First-principles data

r2SCAN meta-GGA run on YbNi2Ge2 (I4/mmm) finished: E_f = -0.6 eV atom⁻¹
r2SCAN meta-GGA run on Sc3SiS2 (Immm) finished: r2SCAN resistivity of a square wire of width 8 nm at 300 K = 27.8 μΩ·cm
r2SCAN meta-GGA run on BaPbMo2O8 (I-4) finished: ρ_calc = 5.80 g/cm3, decomposition energy (negative if stable) = 6 meV per atom, E_coh = 5.60 eV atom⁻¹
r2SCAN meta-GGA run on CaPbTe2 (P4/mmm) finished: ion-clamped dielectric constant = 13.44